We ran PBEsol on AlN (wurtzite), Ca content 25% and Ge content 25% of cation sites (σ = 0, single SQS configuration, Al<sub>24</sub>Ca<sub>12</sub>Ge<sub>12</sub>N<sub>48</sub>) (remark: the same calculation in r2SCAN+rVV10 missed its lab check) and found that its electromechanical coupling kt² is 7.4 %. When w-AlN:Gd with Gd at 4.17% of cation sites (σ = 0, single SQS configuration, Al<sub>46</sub>Gd<sub>2</sub>N<sub>48</sub>) is calculated with LDA (remark: the same calculation in r2SCAN+rVV10 missed its lab check), the electromechanical coupling kt² is 8.5 %. We ran LDA on GaN (wurtzite), Mg content 16.7% and Zr content 16.7% of cation sites ((0001) epitaxial film, 0% biaxial strain, alloy modeled by one Ga<sub>32</sub>Mg<sub>8</sub>Zr<sub>8</sub>N<sub>48</sub> SQS) (remark: not checked against measurements) and found that its electromechanical coupling kt² is 11.4 %. When oxygen-doped wurtzite AlN (6.25% of the anion sites) with 2.08% compensating cation vacancies ((0001) film, ε<sub>biaxial</sub> = 0%, Al<sub>47</sub>N<sub>45</sub>O<sub>3</sub> per cell) is calculated with r2SCAN (remark: the same calculation in r2SCAN+rVV10 missed its lab check), the electromechanical coupling kt² is 6.4 %. We ran PBEsol on w-Al<sub>0.75</sub>Sc<sub>0.25</sub>N:La with La at 8.33% of cation sites ((0001) epitaxial film, -2% biaxial strain, alloy modeled by one Al<sub>32</sub>Sc<sub>12</sub>La<sub>4</sub>N<sub>48</sub> SQS) (remark: the same calculation in r2SCAN+rVV10 missed its lab check) and found that its electromechanical coupling kt² is 11.6 %. When wurtzite AlN co-doped with Be on 4.17% of cation sites and O on 4.17% of anion sites (σ = 0, single SQS configuration, Al<sub>46</sub>Be<sub>2</sub>N<sub>46</sub>O<sub>2</sub>) is calculated with LDA (remark: the same calculation in r2SCAN+rVV10 missed its lab check), the electromechanical coupling kt² is 8.4 %. When GaN (wurtzite), Be content 12.5% and Sn content 12.5% of cation sites (σ = 0, single SQS configuration, Ga<sub>36</sub>Be<sub>6</sub>Sn<sub>6</sub>N<sub>48</sub>) is calculated with r2SCAN+rVV10 (remark: not checked against measurements), the electromechanical coupling kt² is 2.1 %. We ran HSE06 on oxygen-doped wurtzite Al<sub>0.83</sub>Sc<sub>0.17</sub>N (12.5% of the anion sites) with 4.17% compensating cation vacancies (σ = 0, single SQS configuration, Al<sub>38</sub>Sc<sub>8</sub>N<sub>42</sub>O<sub>6</sub>) (remark: the same calculation in r2SCAN+rVV10 missed its lab check) and found that its electromechanical coupling kt² is 16.0 %. We ran r2SCAN on Al<sub>0.75</sub>Sc<sub>0.25</sub>N in the wurtzite structure with 2.08% C and 2.08% O anion substitution (σ = 0, single SQS configuration, Al<sub>36</sub>Sc<sub>12</sub>CN<sub>46</sub>O) (remark: the same calculation in r2SCAN+rVV10 missed its lab check) and found that its electromechanical coupling kt² is 16.0 %. We ran HSE06 on w-AlN with 33.3% Sc on the cation sublattice, ordered as complete columns parallel to c (fully relaxed Al<sub>32</sub>Sc<sub>16</sub>N<sub>48</sub> supercell) (remark: the same calculation in r2SCAN+rVV10 missed its lab check) and found that its electromechanical coupling kt² is 19.1 %. We ran r2SCAN+rVV10 on wurtzite AlN with Mg on 16.7% of the cation sites and Hf on 16.7% of the cation sites ((0001) film at -1% biaxial strain, one quasi-random Al32Mg8Hf8N48 cell) (remark: this method missed its lab check) and found that its electromechanical coupling kt² is 13.9 %. We ran LDA on AlN (wurtzite), Zn content 12.5% and Sn content 12.5% of cation sites (σ = 0, single SQS configuration, Al<sub>36</sub>Zn<sub>6</sub>Sn<sub>6</sub>N<sub>48</sub>) (remark: the same calculation in r2SCAN+rVV10 missed its lab check) and found that its electromechanical coupling kt² is 6.9 %. When hafnium-doped wurtzite Al<sub>0.75</sub>Sc<sub>0.25</sub>N (12.5% of the cation sites) with 4.17% compensating cation vacancies (σ = 0, single SQS configuration, Al<sub>28</sub>Sc<sub>12</sub>Hf<sub>6</sub>N<sub>48</sub>) is calculated with r2SCAN (remark: the same calculation in r2SCAN+rVV10 missed its lab check), the electromechanical coupling kt² is 23.6 %. When wurtzite GaN with Ca on 12.5% of the cation sites and Sn on 12.5% of the cation sites (stress-free, one quasi-random Ga36Ca6Sn6N48 cell) is calculated with r2SCAN+rVV10 (remark: not checked against measurements), the electromechanical coupling kt² is 3.8 %. We ran r2SCAN+rVV10 on AlN (wurtzite), Mg content 25% and Ge content 25% of cation sites (σ = 0, single SQS configuration, Al<sub>24</sub>Mg<sub>12</sub>Ge<sub>12</sub>N<sub>48</sub>) (remark: this method missed its lab check) and found that its electromechanical coupling kt² is 5.5 %. When w-Al<sub>0.75</sub>Sc<sub>0.25</sub>N:Ga with Ga at 8.33% of cation sites ((0001) epitaxial film, +2% biaxial strain, alloy modeled by one Al<sub>32</sub>Sc<sub>12</sub>Ga<sub>4</sub>N<sub>48</sub> SQS) is calculated with r2SCAN (remark: the same calculation in r2SCAN+rVV10 missed its lab check), the electromechanical coupling kt² is 22.0 %. We ran LDA on wurtzite AlN with Y on 16.7% of the cation sites (stress-free, one quasi-random Al40Y8N48 cell) (remark: the same calculation in r2SCAN+rVV10 missed its lab check) and found that its electromechanical coupling kt² is 11.8 %. When w-AlN:Sc with Sc at 8.33% of cation sites (σ = 0, single SQS configuration, Al<sub>44</sub>Sc<sub>4</sub>N<sub>48</sub>) is calculated with PBEsol (remark: the same calculation in r2SCAN+rVV10 missed its lab check), the electromechanical coupling kt² is 10.4 %. We ran r2SCAN on w-GaN:Gd with Gd at 33.3% of cation sites ((0001) epitaxial film, -3% biaxial strain, alloy modeled by one Ga<sub>32</sub>Gd<sub>16</sub>N<sub>48</sub> SQS) (remark: not checked against measurements) and found that its electromechanical coupling kt² is 1.2 %. We ran r2SCAN on AlN (wurtzite), Mg content 8.33% and Zr content 8.33% of cation sites ((0001) epitaxial film, -1% biaxial strain, alloy modeled by one Al<sub>40</sub>Mg<sub>4</sub>Zr<sub>4</sub>N<sub>48</sub> SQS) (remark: the same calculation in r2SCAN+rVV10 missed its lab check) and found that its electromechanical coupling kt² is 7.8 %. We ran HSE06 on w-GaN:Er with Er at 33.3% of cation sites (σ = 0, single SQS configuration, Ga<sub>32</sub>Er<sub>16</sub>N<sub>48</sub>) (remark: not checked against measurements) and found that its electromechanical coupling kt² is 10.3 %. We ran PBEsol on wurtzite ZnO with Ca on 8.33% of the cation sites ((0001) film at -3% biaxial strain, one quasi-random Zn44Ca4O48 cell) (remark: not checked against measurements) and found that its electromechanical coupling kt² is 3.8 %. We ran LDA on wurtzite Ga0.75Sc0.25N with In on 12.5% of the cation sites (stress-free, one quasi-random Ga30Sc12In6N48 cell) (remark: not checked against measurements) and found that its electromechanical coupling kt² is 7.7 %. We ran r2SCAN on AlN (wurtzite), Zn content 8.33% and Si content 8.33% of cation sites ((0001) epitaxial film, -3% biaxial strain, alloy modeled by one Al<sub>40</sub>Zn<sub>4</sub>Si<sub>4</sub>N<sub>48</sub> SQS) (remark: the same calculation in r2SCAN+rVV10 missed its lab check) and found that its electromechanical coupling kt² is 2.0 %.